In experiments on unstrained SnS2 (P-3m1), the refractive index is 2.16 (at 589 nm, least principal value).
Q: What does r2SCAN+D3(BJ) give for 4H-tin disulfide (#186) (-2% uniaxial strain along [11-20])?
A: The strong-absorption onset (α = 10 μm⁻¹) is 2.857 eV, the spectral reflectance at 589 nm is 25.26 %, the index of refraction at 589 nm is 3.021, the optical extinction coefficient at a wavelength of 589 nm is 0.022, the index of refraction at 193 nm is 2.560 and the optical extinction coefficient at a wavelength of 193 nm is 2.409.

Task: estimate the GGA-PBEsol result for OSr2Te (#129) (at 6 GPa).
Answer: strong-absorption onset (α = 10 μm⁻¹) 2.913 eV, spectral reflectance at 589 nm 21.92 %, index of refraction at 589 nm 2.758, optical extinction coefficient at a wavelength of 589 nm 0.085, index of refraction at 193 nm 1.848 and optical extinction coefficient at a wavelength of 193 nm 1.877

Q: What does r²SCAN give for CsInSe (#129)?
A: The strong-absorption onset (α = 10 μm⁻¹) is 2.278 eV, the spectral reflectance at 589 nm is 26.97 %, the index of refraction at 589 nm is 3.093, the optical extinction coefficient at a wavelength of 589 nm is 0.433, the index of refraction at 193 nm is 1.192 and the optical extinction coefficient at a wavelength of 193 nm is 1.091.

Task: estimate the DSH result for CdNb2O6 (C2/m) (-3.6% biaxial strain in the (001) plane).
Answer: strong-absorption onset (α = 10 μm⁻¹) 6.622 eV, spectral reflectance at 589 nm 11.38 %, index of refraction at 589 nm 2.018, optical extinction coefficient at a wavelength of 589 nm 0.000, index of refraction at 193 nm 2.742 and optical extinction coefficient at a wavelength of 193 nm 0.035

Q: What does OFR2 give for Br3GeH4N (#146) (on the lattice of H4GeNCl3)?
A: The strong-absorption onset (α = 10 μm⁻¹) is 2.270 eV, the spectral reflectance at 589 nm is 20.98 %, the index of refraction at 589 nm is 2.681, the optical extinction coefficient at a wavelength of 589 nm is 0.148, the index of refraction at 193 nm is 1.765 and the optical extinction coefficient at a wavelength of 193 nm is 0.946.

When unstrained SnTe (Fm-3m) is measured, the refractive index is 6.5.
Task: estimate the M06-2X result for rock-salt SnTe (Fm-3m) (+0.5% uniaxial strain along [111]).
Answer: strong-absorption onset (α = 10 μm⁻¹) 2.435 eV, spectral reflectance at 589 nm 48.93 %, index of refraction at 589 nm 5.655, optical extinction coefficient at a wavelength of 589 nm 0.001, index of refraction at 193 nm 0.577 and optical extinction coefficient at a wavelength of 193 nm 3.041

Task: estimate the GW (G₀W₀@HSE06) result for CuPt-ordered As2GaIn (#160).
Answer: strong-absorption onset (α = 10 μm⁻¹) 2.294 eV, spectral reflectance at 589 nm 33.66 %, index of refraction at 589 nm 3.735, optical extinction coefficient at a wavelength of 589 nm 0.317, index of refraction at 193 nm 1.916 and optical extinction coefficient at a wavelength of 193 nm 2.529

Q: What does mBJ give for FH5Rb2Sn (#107)?
A: The strong-absorption onset (α = 10 μm⁻¹) is 6.879 eV, the spectral reflectance at 589 nm is 4.076 %, the index of refraction at 589 nm is 1.506, the optical extinction coefficient at a wavelength of 589 nm is 0.000, the index of refraction at 193 nm is 1.819 and the optical extinction coefficient at a wavelength of 193 nm is 0.035.